First-principles data

* amorphous In-Ga oxide (In:Ga = 2:1), O atom (neighbours Ga at 1.89 Å (which has 5 O), Ga at 1.98 Å (5 O), In at 2.12 Å (5 O)), defect-free, quenched sample 6, 1 eV broadening, energy scale calibrated to ZnO's measured peak: r²SCAN with a full core hole (remark: such values missed their lab check; a learned potential made the glass) onset of the O K-edge absorption (where the cross-section reaches 0.25 Mb) 532.31 eV, centroid of the O K-edge absorption (over 528 to 548 eV) 538.63 eV, peak energy of the O K-edge absorption (1st of 2 peaks) 534.1 eV, peak energy of the O K-edge absorption (2nd of 2 peaks) 538.3 eV
* low-density a-InGaZnO4 model with ρ = 4.75 g·cm⁻³, O atom (neighbours Ga at 1.99 Å (which has 5 O), Ga at 2.00 Å (5 O), In at 2.22 Å (5 O), In at 2.27 Å (6 O)), no defects, quench #5, broadening = 1 eV, energy calibrated to expt. ZnO peak: r²SCAN with a full core hole (remark: such values missed their lab check; a learned potential made the glass) onset of the O K-edge absorption (where the cross-section reaches 0.25 Mb) 531.83 eV, centroid of the O K-edge absorption (over 528 to 548 eV) 538.57 eV, peak energy of the O K-edge absorption (1st of 3 peaks) 534.7 eV, peak energy of the O K-edge absorption (2nd of 3 peaks) 537.7 eV, peak energy of the O K-edge absorption (3rd of 3 peaks) 539.8 eV
* amorphous In-Zn oxide (In:Zn = 5:1), O atom (neighbours Zn at 2.01 Å (which has 3 O), In at 2.05 Å (6 O), Zn at 2.09 Å (4 O), In at 2.18 Å (6 O); 2.76 Å from the defect) at an O vacancy (charge 0; the missing O was bonded to 1 In and 2 Zn; nearest metals Zn at 1.6 Å, Zn at 1.6 Å, In at 1.8 Å, In at 3.1 Å and In at 3.6 Å), 1 eV broadening, energy scale calibrated to ZnO's measured peak: r²SCAN with a full core hole (remark: such values missed their lab check; a learned potential made the glass) onset of the O K-edge absorption (where the cross-section reaches 0.25 Mb) 531.69 eV, centroid of the O K-edge absorption (over 528 to 548 eV) 538.47 eV, peak energy of the O K-edge absorption (1st of 2 peaks) 533.3 eV, peak energy of the O K-edge absorption (2nd of 2 peaks) 538.2 eV
* amorphous In-Ga-Zn oxide (In:Ga:Zn = 1:4:1), mean spectrum of 8 random O atoms, defect-free, quenched sample 3, 1 eV broadening, energy scale calibrated to ZnO's measured peak: LAK with a full core hole on r²SCAN geometries (remark: such values missed their lab check; a learned potential made the glass) onset of the O K-edge absorption (where the cross-section reaches 0.25 Mb) 532.27 eV, centroid of the O K-edge absorption (over 528 to 548 eV) 538.75 eV, peak energy of the O K-edge absorption (1st of 2 peaks) 535.3 eV, peak energy of the O K-edge absorption (2nd of 2 peaks) 538.3 eV